{"compound": "RbCa3Ge4 (rubidium calcium germanide)", "space_group": "No. 59", "method": "r²SCAN", "shear modulus [GPa]": 23, "Young's modulus [GPa]": 56}
{"compound": "Al6ON5Cl", "space_group": "No. 9", "system": "(310)-oriented surface", "method": "r2SCAN+rVV10", "remark": "may be polar", "surface energy [J/m2]": 1.7}
{"compound": "HfPtGe (hafnium platinum germanide)", "space_group": "No. 186", "method": "r²SCAN", "density [g/cm³]": 13.95, "cohesive energy [eV/atom]": 6.26, "states at Fermi level [per eV per atom]": 0.187}
{"compound": "CsY3F10 (cesium yttrium fluoride)", "space_group": "No. 225", "system": "(111)-oriented surface", "method": "r2SCAN+rVV10", "semilocal ionisation energy [eV]": 8.83, "semilocal electron affinity [eV]": 0.99}
{"compound": "Rb2SeS4", "space_group": "No. 5", "method": "r2SCAN+rVV10", "energy of formation [eV/atom]": -0.7}
{"compound": "Sc7IrBr12 (scandium iridium bromide)", "space_group": "No. 148", "method": "r2SCAN+rVV10", "density [g/cm³]": 4.54, "energy above competing phases [meV/atom]": -1, "cohesive energy [eV/atom]": 4.48}
{"compound": "CsTaF6 (caesium hexafluorotantalate)", "space_group": "No. 148", "method": "HSE06", "calculated band gap [eV]": 8.6}
{"compound": "BaZr4N6", "space_group": "P2/m", "method": "r²SCAN", "volume [Å³/atom]": 16}
{"compound": "Al7Sb2Te8", "space_group": "P1", "system": "(10-1) surface", "method": "r2SCAN+rVV10", "remark": "may be polar", "surface energy [J/m2]": 0.6}
{"compound": "BaTi4O3N3", "space_group": "No. 139", "system": "compare: mixture", "method": "LDA against the same mixture relaxed again", "energy in LDA above the mixture of its competing phases [meV per atom]": 72}
{"compound": "CdBe4Te5 (cadmium beryllium telluride)", "space_group": "No. 31", "method": "r²SCAN", "volume [Å³/atom]": 25}
{"compound": "BaSe3 (barium triselenide)", "space_group": "No. 113", "method": "r²SCAN", "bulk modulus [GPa]": 33}